amorphous SiOCN with 11 at.% H (Si₄₀O₄₀N₁₈C₁₀H₁₄ model), reaction Si-C + HF → Si-F + H-C of one molecule with one Si-C bond, one representative site, d(Si–C) = 1.84 Å, attacked Si bound to 1 O + 3 C, leaving C to 2 H + 2 Si, ∠Si–C–X = 105°, 109°, 114°; r2SCAN+rVV10 (remark: not checked against measurements; the glass is a bond-switching model); energy of the molecule beside the bond before it reacts (relative to the free gas and the empty glass): 0.51 eV
Sb in place of one N atom 4.3 Å below the TiN(100) surface; r2SCAN+rVV10 on rescaled rev-vdW-DF2 geometries (remark: the same calculation in rev-vdW-DF2 missed its lab check on pure metals; run without spin, though it may be magnetic); substitution energy (Sb taken from gaseous SbH3 minus 3/2 H2, N returned to gaseous NH3 minus 3/2 H2): 9.56 eV
O vacancy with added S near the amorphous HfO₂/amorphous In₃GaZn₂O₈ interface, z = 0.1 Å into amorphous HfO₂, with z = 0 at interface 1; DFT-HSE06 (remark: one site in one model); net spin moment (charge state +4): 0.00 μB; length of the S atom's shortest bond, to O (charge state +4): 1.575 Å; intrinsic atomic orbital (IAO) charge of the S atom (charge state +4): 0.83 e
HfCp(NMe2)3 adsorbed on Ru(0001), with a quarter layer of O in hcp hollows (2×2), coverage 0.99 per nm², intact; r2SCAN+rVV10; deformation energy of the surface: 0.48 eV; deformation energy of the adsorbate: 2.00 eV; interaction energy of the deformed adsorbate and surface: -4.74 eV; nonlocal dispersion term of the adsorption energy: -1.42 eV
Cd-doped GaAs (F-43m, 6.9×10²⁰ cm⁻³, 3.12% of Ga sites substituted), neutral dopants arranged periodically, fixed undoped r2SCAN cell, without spin-orbit interaction; TASK on r2SCAN geometries (remark: not checked against measurements); number of free holes per dopant: 1
gas-phase dissociation PPhCl2⁺ → PPhCl⁺ + Cl; ωB97M-V//ωB97X-D3(BJ) (remark: not checked against measurements); dissociation energy at 0 K: 2.09 eV
β-Si3N4(0001) with 6.0 NH2 and 6.0 NH per nm², reaction N-Hf(C5H5)(NMe2)2* + NH3 + NH3 → N-Hf(C5H5)(NH2)(NMe2)* + HNMe2 + NH3 (co-reactant's ligand exchange; following N-H* + HfCp(NMe2)3 → N-Hf(C5H5)(NMe2)2* + HNMe2; the grafted Hf is bonded to one NH of the surface), 1.50 nm² cell; RPBE//r2SCAN+rVV10 (remark: not checked against measurements); co-adsorption energy of both molecules before reaction (negative if bound): -0.06 eV; reaction energy (from the separated reactants to the separated products): -0.29 eV; reaction energy (from the separated reactants to the separated products, at the best site found): -0.56 eV; reaction energy (from the separated reactants to the adsorbed products, before desorption): 0.60 eV; desorption energy of both gaseous products: -0.88 eV
otherwise H-covered Si(111), band of the Si-H stretch of SiH bonded to three Si (3 modes per cell) at the reacting site after the step SiH2Cl2(g) → SiHCl2* + H* (at two neighbouring top atoms (bare Si and bare Si)), 1.2 nm² cell; DFT-PBEsol (remark: not checked against measurements; the product may have lower forms; rough, from few k-points); infrared intensity (per cell, summed over both in-plane directions): 2.5 km/mol
Al-O bond breaking by HF(aq) in Al₂O₃ modeled as an Al(OH)F(H₂O)-OAl(OH)₂(H₂O) cluster, 3 additional explicit water molecules, 1 M etchant, pathway in which the metal first binds the incoming group; LC-ωPBE-D3(BJ)/SMD//B3LYP-D4 (remark: this method missed its lab check; the metal has fewer neighbors than in many solids, so may react far more easily than its film; the metal may hold too few waters; ωB97M-V's barriers on metals are below measured ones; forms with a further bridge, which can be much lower, were left out); Gibbs energy barrier at 25 °C (largest rise from the reactants or any minimum reached first): 58.9 kJ/mol; log10 of the Eyring rate per bond in s⁻¹ (25 °C, 1 mol/L of etchant): 2.5
gas-phase dissociative ionization e⁻ + Si(nBu)Cl2 → Si(nBu)Cl + Cl⁺ + 2 e⁻; PBE0-D3(BJ)//ωB97X-D3(BJ) (remark: not checked against measurements); thermochemical threshold energy at 0 K: 16.49 eV
gaseous Zn(dmae)2⁻, doublet, anion of: bis(2-dimethylaminoethoxo)zinc; ωB97X-D3(BJ) (remark: the ion is at best metastable); Hirshfeld charge on the Zn atom: 0.18 e; Hirshfeld charge on each 2-dimethylaminoethoxo ligand: -0.59 e; Hirshfeld spin population on the Zn atom: 0.63; Hirshfeld spin population on each 2-dimethylaminoethoxo ligand: 0.18
gas-phase reaction GeH3(NMe2) → GeH3 + NMe2; r2SCAN-D4//PBE0-D3(BJ) (remark: not checked against measurements); bond dissociation enthalpy at 298 K: 267.8 kJ/mol
single sodium adatom on suspended monolayer PtS₂ (1T polytype) without defects, adsorption configuration, supercell of 48 atoms excluding the adatom; r2SCAN+rVV10 (remark: the spin state depends on the k-mesh); highest filled level relative to the vacuum (on the atom's side): -4.02 eV; lowest empty level relative to the vacuum (on the atom's side): -3.70 eV
Ga/Ta co-substituted Pca2₁ Hf₀.₅Zr₀.₅O₂ (Ga on 12.5% of cation sites, Ta on 12.5% of cation sites), fully relaxed, one Hf₁₂Zr₁₂Ga₄Ta₄O₆₄ special quasirandom structure (SQS), single-domain, x_1 along the long axis and x_3 along P, with P referenced to fluorite; DFT-PBEsol (remark: not checked against measurements; uncertain, as one strain is very soft; functionals disagree widely); piezoelectric constant d33: -2.2 pm/V
hexagonal wurtzite ZnO(0001) slab between the Nb-terminated (111) surfaces of two NbN electrodes shorted together, 8 cation planes thick, rock-salt NbN strained to fit the film, single domain, planes counted from the interface that the polarization points away from; r2SCAN+rVV10 (remark: not checked against measurements; an interface reacted); mean cation Bader charge in cation plane 7: 0.90 e; mean cation Bader charge in cation plane 8: 0.32 e
elementary step Al(CH₃)F* + * → Al(CH₃)* + F* on Rh(111); harmonic transition-state theory on optB88-vdW//rev-vdW-DF2 (remark: the same calculation in rev-vdW-DF2 missed its lab check on barriers); log10 of the forward rate constant in s⁻¹ (200 °C): -1.5; log10 of the forward rate constant in s⁻¹ (300 °C): 1.2; log10 of the forward rate constant in s⁻¹ (400 °C): 3.0; log10 of the backward rate constant in s⁻¹ (300 °C, per site at unit coverages): 12.3